DFT (r2SCAN) run on wurtzite-derived Zn2PN3, (100) surface (remark: on (100), next to N and Zn) finished: r²SCAN co-adsorption energy of adjacent H2 fragments = -0.47 eV
r2SCANh run on SnGe7Si16S48 [C2, No. 5] finished: magnetization M = 0.00 μB/atom